TiZrSnS6 in R-3 (R-3 order with 100% unlike pairs) was studied in vdW-DF (remark: doubtful: it includes the strain energy of another functional's geometry), where its relative energy vs. R3 ordering equals 0.183 meV atom⁻¹.